Simulation summary

At the DFT-PBEsol level, tetragonal Ta2Cu2In (I4/mmm) shows a lowest optical phonon at the zone centre (negative if imaginary) of 75.34 cm⁻¹.
According to DFT-PBEsol, Pd3Al2 (I4/mmm) has a lowest optical phonon at the zone centre (negative if imaginary) of 99.62 cm⁻¹, a resistivity from phonons at 300 K (in the basal plane) of 6.295 μΩ cm, a resistivity from phonons at 300 K (along c) of 9.376 μΩ cm, an electron-phonon coupling constant λ of 0.297 and an electrons' mean free path at 300 K of 15.48 nm.
According to DFT-PBEsol, LaTaSi3 (P63/mmc) has a lowest optical phonon at the zone centre (negative if imaginary) of 92.31 cm⁻¹, a resistivity from phonons at 300 K (in the basal plane) of 53.91 μΩ cm, a resistivity from phonons at 300 K (along c) of 36.32 μΩ cm, an electron-phonon coupling constant λ of 0.545 and an electrons' mean free path at 300 K of 5.620 nm.
According to WC, AlB2-type MgB2 (P6/mmm) has a lowest optical phonon at the zone centre (negative if imaginary) of 357.0 cm⁻¹.
According to DFT-r2SCAN, In4AlP4As (Imm2) has a lowest optical phonon at the zone centre (negative if imaginary) of 52.98 cm⁻¹.
According to DFT (LDA), orthorhombic CsNO2 (Imm2) has a lowest optical phonon at the zone centre (negative if imaginary) of -54.08 cm⁻¹.
At the PET-MAD-S 1.6 (machine-learned potential) level, hexagonal TiWAl (P6_3/mmc) shows a lowest optical phonon at the zone centre (negative if imaginary) of 121.2 cm⁻¹.
At the DFT-HSE06 level, tetragonal CaMgIn (P4/nmm) (at 3 GPa) shows a lowest optical phonon at the zone centre (negative if imaginary) of 77.44 cm⁻¹.
According to DFT-PBEsol, tetragonal SrMgZrPt2 (I-4m2) has a lowest optical phonon at the zone centre (negative if imaginary) of 92.64 cm⁻¹.
At the HISS level, orthorhombic ZrTa2C (Cmmm) (+2% biaxial strain in the (001) plane, other dimensions held) shows a lowest optical phonon at the zone centre (negative if imaginary) of 127.2 cm⁻¹.
At the DFT-PBEsol level, α-B (R-3m) shows a lowest optical phonon at the zone centre (negative if imaginary) of 489.1 cm⁻¹, a mean lattice thermal conductivity at 300 K of 114.3 W/(m K), a lattice thermal conductivity across the c axis at 300 K of 89.69 W/(m K), a lattice thermal conductivity along the c axis at 300 K of 163.5 W/(m K) and a mean lattice thermal conductivity at 300 K with a single isotope of each element of 133.2 W/(m K). Experiment gives B (phase not stated) a thermal conductivity of 27 W/(m K) (near room temperature) and a thermal conductivity of 28.6 W/(m K) (polycrystal, 293 K). Experiment gives B (β-rhombohedral, R-3m) a thermal conductivity of 27.4 W/(m K) (298 K).
According to GFN1-xTB (tight binding), SnGe5 (P3m1) (at 4.5 GPa) has a lowest optical phonon at the zone centre (negative if imaginary) of 27.93 cm⁻¹.
According to DFT-r2SCAN, KNa4CuO2Se (P4/mmm) (+3% uniaxial strain along [001]) has a lowest optical phonon at the zone centre (negative if imaginary) of 70.63 cm⁻¹, a mean electronic relative permittivity of 3.334 and a long-wavelength refractive index (mean over directions) of 1.826.
According to DFT-PBEsol, L12 Ni3Al (+3.6% biaxial strain in the (110) plane, other dimensions held) has a lowest optical phonon at the zone centre (negative if imaginary) of 182.0 cm⁻¹.
At the DFT-PBEsol level, hexagonal MnCoGe (+2.4% biaxial strain in the (10-10) plane, other dimensions held) shows a lowest optical phonon at the zone centre (negative if imaginary) of 103.0 cm⁻¹.
At the SevenNet-0 (machine-learned potential) level, tetragonal LaNb2Ru3 (P4/mmm) (+1.6% biaxial strain in the (100) plane) shows a lowest optical phonon at the zone centre (negative if imaginary) of 39.79 cm⁻¹.
At the DFT-PBEsol level, cubic Ti4O (Pm-3m) shows a lowest optical phonon at the zone centre (negative if imaginary) of 207.4 cm⁻¹.
At the DFT-r2SCAN level, tetragonal Cs2Sr2PBi (P4mm) (+1.5% biaxial strain in the (100) plane) shows a lowest optical phonon at the zone centre (negative if imaginary) of 22.01 cm⁻¹.
According to N12, PbCdSn2Se4 (Pmmm) has a lowest optical phonon at the zone centre (negative if imaginary) of -56.43 cm⁻¹.
According to HSE12s, monoclinic ordered K0.5Rb0.5IO3 (Pm) has a lowest optical phonon at the zone centre (negative if imaginary) of -48.80 cm⁻¹.
At the DFT-HSE06 level, BaCaW2O8 (I-4m2) (on the lattice of BaSrW2O8) shows a lowest optical phonon at the zone centre (negative if imaginary) of -58.07 cm⁻¹.
According to PET-OMat-S (machine-learned potential), hexagonal LaCuSi (P6_3/mmc) has a lowest optical phonon at the zone centre (negative if imaginary) of 81.50 cm⁻¹.
According to DFT-PBEsol, tetragonal GeSi5 (I-4m2) (at 2 GPa) has a lowest optical phonon at the zone centre (negative if imaginary) of 103.4 cm⁻¹, a mean lattice thermal conductivity at 300 K of 54.35 W/(m K), a lattice thermal conductivity across the c axis at 300 K of 58.58 W/(m K) and a mean lattice thermal conductivity at 300 K with a single isotope of each element of 59.32 W/(m K).
At the DFT-r2SCAN level, L12-ordered AgCu3 shows a lowest optical phonon at the zone centre (negative if imaginary) of 126.6 cm⁻¹.
According to DFT-PBEsol, Ag4Cu2Ga (I4/mmm) has a lowest optical phonon at the zone centre (negative if imaginary) of -51.63 cm⁻¹.
At the r2SCAN+D3(BJ) level, monoclinic PtNb2S4Se2 (C2/m) shows a lowest optical phonon at the zone centre (negative if imaginary) of 67.66 cm⁻¹.
At the MACE-MPA-0 (machine-learned potential) level, hexagonal Mo2Co3Ag (P-6m2) shows a lowest optical phonon at the zone centre (negative if imaginary) of 48.79 cm⁻¹.
At the DFT-HSE06 level, hexagonal NaCuS (P6_3/mmc) shows a lowest optical phonon at the zone centre (negative if imaginary) of 63.04 cm⁻¹.
At the DFT-PBEsol level, Ca5B3O9F (Cm) (-1.5% uniaxial strain along [010]) shows a lowest optical phonon at the zone centre (negative if imaginary) of 32.85 cm⁻¹, a mean electronic relative permittivity of 2.994 and a long-wavelength refractive index (mean over directions) of 1.730.
At the DFT-PBEsol level, cubic MgAuIn (F-43m) shows a lowest optical phonon at the zone centre (negative if imaginary) of 130.2 cm⁻¹.
At the PET-OMat-S (machine-learned potential) level, orthorhombic Y2Sc2InN5 (Immm) shows a lowest optical phonon at the zone centre (negative if imaginary) of 83.80 cm⁻¹.
According to r2SCAN+rVV10, monoclinic PdSe2 (P2_1/c) (+2% biaxial strain in the (001) plane) has a lowest optical phonon at the zone centre (negative if imaginary) of 73.59 cm⁻¹.